Computed values

At the mBEEF level, the point defect Ga_{Ge} in ZnGeO3 [Pnma, #62] (on 1 of 8 sublattice sites) shows a net μ_spin per cell of 0.939 Bohr magnetons and a max. atomic spin moment m_s of 0.054 Bohr magnetons.
According to TM, the point defect Ta_{Bi} in rhombohedral BiAlO3 [R3c, #161] (on 1 of 8 sublattice sites) (remark: doubtful: the run may have ended in a false, metastable or unconverged electronic or spin state) has a net μ_spin per cell of 0.148 Bohr magnetons and a max. atomic spin moment m_s of 0.154 Bohr magnetons.
According to MS0, the neutral point defect V_{In} (next to 1 As, 2 P and 1 Sb) in In8P6AsSb [Amm2, #38] (simulation box of 32 atoms) (remark: doubtful) has a net μ_spin per cell of 0.478 Bohr magnetons and a max. atomic spin moment m_s of 0.056 Bohr magnetons.
According to r2SCAN, the neutral point defect Ti_{Pt} in Ti3Pt2NiSi3 [Imm2, #44] (simulation box of 36 atoms) has a net μ_spin per cell of 4 Bohr magnetons and a max. atomic spin moment m_s of 1.235 Bohr magnetons.